With B3LYP-D4/C-PCM, we obtain for the second transition state of HF₂⁻-induced Hf-O bond cleavage, with NH₄⁺ present, in the HfO₂ cluster model Hf(OH)₃-OHf(OH)₃ in aqueous solution (3 further explicit waters, etchant at 1 mol/L, its parts already together, a path on which the metal first binds the new group; at this point: Hf-F forms) a r(Hf–O_leaving) of 2.177 Å, an unsigned wavenumber of the imaginary mode of 97 cm-1, an interatomic distance r(Hf-F) for the developing bond of 2.825 Å and an entering group–reaction centre–leaving group angle of 62 °.
Calculations on the second transition state in the aqueous cleavage of the Hf-O bond of Hf(OSiH3)2(OH)-OSiH3 (a cluster model of a silicate of Hf) by HF2⁻ (3 further explicit waters, etchant at 1 mol/L, a path on which the metal first binds the new group; at this point: Hf-F forms) with B3LYP-D4/C-PCM yield a r(Hf–O_leaving) of 2.027 Å, an unsigned wavenumber of the imaginary mode of 120 cm-1, an interatomic distance r(Hf-F) for the developing bond of 2.760 Å and an entering group–reaction centre–leaving group angle of 137 °.
With B3LYP-D4/C-PCM, we obtain for the intermediate formed during Hf–O scission of the HfO₂ model cluster Hf(OH)₃-OHf(OH)₃ by aqueous HF (6 further explicit waters, etchant at 1 mol/L, a path on which the metal first binds the new group; at this point: with the bond whole and a new group other than water on the metal) a r(Hf–O_leaving) of 2.159 Å, a Hf-F bond length (entering group) of 2.007 Å and an angle between the newly formed bond and the leaving-group bond of 175 °.
With ωB97X-D3(BJ), we obtain for the transition state of the gas-phase reaction Hf(CH3O)(MeCp)2(CH3) + HOSiH2OSiH2OH → Hf(OSiH2OSiH2OH)(CH3O)(MeCp)(CH3) + MeCpH (singlet path, step 1 of 2; path: direct proton transfer from the second OH; second reactant: a molecular model of a pair of neighbouring silanols; surface modeled: silica; MeCpH: 1-methylcyclopentadiene) a Hf-O bond distance (bond that forms during the reaction) of 2.34 Å, a Hf–O Mayer BO (bond made in the reaction) of 0.36, a H-C bond distance (bond that forms during the reaction) of 1.47 Å, a H–C Mayer BO (bond made in the reaction) of 0.46, a H-O bond distance (bond that forms during the reaction) of 2.84 Å and a H–O Mayer BO (bond made in the reaction) of 0.00.